compound, space group, case, functional, atomic volume [Å³/atom]
NaAlS2, P-3m1, -, DFT (LDA), 17.3
CoPt4Ni3Si4, Pm, -3% biaxial strain in the (001) plane, DFT-PBEsol, 12.2